DFT results

## monoclinic tantalum pentoxide (100) on a tetragonal molybdenum dioxide (101) substrate
r²SCAN+rVV10 results
remark: an idealized interface; this method failed its lab check
static (relaxed-ion) inverse interfacial capacitance: 0.9 m²/F
interface contribution to EOT (relaxed ions): 0.3 Å

## monoclinic yttrium orthosilicate (111̄) on a body-centered cubic molybdenum (110) substrate
r²SCAN+rVV10 results
remark: an idealized interface; this method failed its lab check
static (relaxed-ion) inverse interfacial capacitance: -0.5 m²/F
interface contribution to EOT (relaxed ions): -0.2 Å

## monoclinic lanthanum oxyorthosilicate (010) on a cubic hafnium nitride (100) substrate
r²SCAN+rVV10 results
remark: an idealized interface; this method failed its lab check
static (relaxed-ion) inverse interfacial capacitance: -1.4 m²/F
interface contribution to EOT (relaxed ions): -0.5 Å

## silica (100) [I4̄2d] on a cubic iron (110) substrate
r²SCAN+rVV10 results
remark: an idealized interface; this method failed its lab check
static (relaxed-ion) inverse interfacial capacitance: -1.7 m²/F
interface contribution to EOT (relaxed ions): -0.6 Å

## cubic zinc gallate (110) on a fcc nickel (110) substrate
r²SCAN+rVV10 results
remark: an idealized interface; this method failed its lab check
static (relaxed-ion) inverse interfacial capacitance: -1.0 m²/F
interface contribution to EOT (relaxed ions): -0.4 Å

## orthorhombic perovskite yttrium scandate (001) on a body-centered cubic tantalum (110) substrate
r²SCAN+rVV10 results
remark: an idealized interface; this method failed its lab check
static (relaxed-ion) inverse interfacial capacitance: -0.6 m²/F
interface contribution to EOT (relaxed ions): -0.2 Å

## P21/c HfO2(10-1) on Im-3m Mo(110)
r²SCAN+rVV10 results
remark: an idealized interface; this method failed its lab check
static (relaxed-ion) inverse interfacial capacitance: -0.4 m²/F
interface contribution to EOT (relaxed ions): -0.1 Å

## zircon-type zirconium silicate (110) on a body-centered cubic tungsten (110) substrate
r²SCAN+rVV10 results
remark: an idealized interface; this method failed its lab check
static (relaxed-ion) inverse interfacial capacitance: -0.3 m²/F
interface contribution to EOT (relaxed ions): -0.1 Å

## tetragonal magnesium fluoride (110) on a cubic cobalt disilicide (110) substrate
r²SCAN+rVV10 results
remark: an idealized interface; this method failed its lab check
static (relaxed-ion) inverse interfacial capacitance: -0.2 m²/F
interface contribution to EOT (relaxed ions): -0.1 Å

## orthorhombic strontium zirconate (001) on a body-centered cubic tantalum (110) substrate
r²SCAN+rVV10 results
remark: it rests on a soft mode; an idealized interface; this method failed its lab check
static (relaxed-ion) inverse interfacial capacitance: -0.5 m²/F
interface contribution to EOT (relaxed ions): -0.2 Å

## rhombohedral yttrium oxyfluoride (011̄2) on a body-centered cubic tungsten (111) substrate
r²SCAN+rVV10 results
remark: an idealized interface; this method failed its lab check
static (relaxed-ion) inverse interfacial capacitance: -1.3 m²/F
interface contribution to EOT (relaxed ions): -0.4 Å

## α-CaF₂ (110) on a face-centered cubic platinum (110) substrate
r²SCAN+rVV10 results
remark: an idealized interface; this method failed its lab check
static (relaxed-ion) inverse interfacial capacitance: -0.8 m²/F
interface contribution to EOT (relaxed ions): -0.3 Å

## Fm-3m SrF2(110) on monolayer MoSe2
r²SCAN+rVV10 results
remark: an idealized interface; this method failed its lab check
static (relaxed-ion) inverse interfacial capacitance: 6.9 m²/F
interface contribution to EOT (relaxed ions): 2.4 Å

## monoclinic niobium pentoxide (100) on a hexagonal ruthenium (0001) substrate
r²SCAN+rVV10 results
remark: carriers leaked into the film; it rests on a soft mode; an idealized interface; this method failed its lab check
static (relaxed-ion) inverse interfacial capacitance: 0.1 m²/F
interface contribution to EOT (relaxed ions): 0.0 Å

## tetragonal bismuth oxychloride (001) on a hexagonal tungsten carbide (101̄0) substrate
r²SCAN+rVV10 results
remark: an idealized interface; this method failed its lab check
static (relaxed-ion) inverse interfacial capacitance: 6.9 m²/F
interface contribution to EOT (relaxed ions): 2.4 Å

## t-ZrO₂ (001) on a cubic zirconium nitride (100) substrate
r²SCAN+rVV10 results
remark: carriers leaked into the film; an idealized interface; this method failed its lab check
static (relaxed-ion) inverse interfacial capacitance: -1.0 m²/F
interface contribution to EOT (relaxed ions): -0.4 Å

## zinc-blende boron nitride (110) on a hexagonal titanium (0001) substrate
r²SCAN+rVV10 results
remark: an idealized interface; this method failed its lab check
static (relaxed-ion) inverse interfacial capacitance: -1.8 m²/F
interface contribution to EOT (relaxed ions): -0.6 Å

## monoclinic HZO (001) on a body-centered cubic niobium (100) substrate
r²SCAN+rVV10 results
remark: an idealized interface; this method failed its lab check
static (relaxed-ion) inverse interfacial capacitance: -0.8 m²/F
interface contribution to EOT (relaxed ions): -0.3 Å

## orthorhombic strontium hafnate (010) on a cubic iridium (100) substrate
r²SCAN+rVV10 results
remark: an idealized interface; this method failed its lab check
static (relaxed-ion) inverse interfacial capacitance: 0.5 m²/F
interface contribution to EOT (relaxed ions): 0.2 Å

## tetragonal lanthanum oxybromide (001) on a face-centered cubic platinum (100) substrate
r²SCAN+rVV10 results
remark: an idealized interface; this method failed its lab check
static (relaxed-ion) inverse interfacial capacitance: -0.5 m²/F
interface contribution to EOT (relaxed ions): -0.2 Å

## Fm-3m ZrO2(110), distorted by relaxation, on P42/mnm MoO2(100)
r²SCAN+rVV10 results
remark: it rests on a soft mode; an idealized interface; this method failed its lab check
static (relaxed-ion) inverse interfacial capacitance: 1.3 m²/F
interface contribution to EOT (relaxed ions): 0.4 Å

## Pnma CaZrO3(100) on monolayer WS2
r²SCAN+rVV10 results
remark: an idealized interface; this method failed its lab check
static (relaxed-ion) inverse interfacial capacitance: 6.5 m²/F
interface contribution to EOT (relaxed ions): 2.2 Å

## orthorhombic lanthanum scandate (100) on a cubic iron (110) substrate
r²SCAN+rVV10 results
remark: an idealized interface; this method failed its lab check
static (relaxed-ion) inverse interfacial capacitance: -0.2 m²/F
interface contribution to EOT (relaxed ions): -0.1 Å

## cubic zirconia (111) (distorted by relaxation) on a graphene substrate
r²SCAN+rVV10 results
remark: it rests on a soft mode; an idealized interface; this method failed its lab check
static (relaxed-ion) inverse interfacial capacitance: 10.6 m²/F
interface contribution to EOT (relaxed ions): 3.7 Å

## orthorhombic AlGaN₂ (010) on a cubic titanium carbide (100) substrate
r²SCAN+rVV10 results
remark: an idealized interface; this method failed its lab check
static (relaxed-ion) inverse interfacial capacitance: -0.5 m²/F
interface contribution to EOT (relaxed ions): -0.2 Å

## B1 magnesium oxide (100) on a cubic vanadium nitride (100) substrate
r²SCAN+rVV10 results
remark: an idealized interface; this method failed its lab check
static (relaxed-ion) inverse interfacial capacitance: 0.2 m²/F
interface contribution to EOT (relaxed ions): 0.1 Å

## monoclinic lanthanum oxyorthosilicate (010) on a face-centered cubic rhodium (111) substrate
r²SCAN+rVV10 results
remark: an idealized interface; this method failed its lab check
static (relaxed-ion) inverse interfacial capacitance: 0.4 m²/F
interface contribution to EOT (relaxed ions): 0.2 Å

## monoclinic tantalum pentoxide (111) on a body-centered cubic tungsten (100) substrate
r²SCAN+rVV10 results
remark: an idealized interface; this method failed its lab check
static (relaxed-ion) inverse interfacial capacitance: 0.0 m²/F
interface contribution to EOT (relaxed ions): 0.0 Å

## t-HfO₂ (001) (distorted by relaxation) on a hexagonal titanium (0001) substrate
r²SCAN+rVV10 results
remark: an idealized interface; this method failed its lab check
static (relaxed-ion) inverse interfacial capacitance: -1.3 m²/F
interface contribution to EOT (relaxed ions): -0.4 Å

## Pnma YF3(010) on Fm-3m NbN(100)
r²SCAN+rVV10 results
remark: an idealized interface; this method failed its lab check
static (relaxed-ion) inverse interfacial capacitance: -0.5 m²/F
interface contribution to EOT (relaxed ions): -0.2 Å

## tetragonal magnesium fluoride (110) on a graphene substrate
r²SCAN+rVV10 results
remark: an idealized interface; this method failed its lab check
static (relaxed-ion) inverse interfacial capacitance: 12.1 m²/F
interface contribution to EOT (relaxed ions): 4.2 Å

## t-HfO₂ (101) on a face-centered cubic palladium (111) substrate
r²SCAN+rVV10 results
remark: it rests on a soft mode; an idealized interface; this method failed its lab check
static (relaxed-ion) inverse interfacial capacitance: 1.2 m²/F
interface contribution to EOT (relaxed ions): 0.4 Å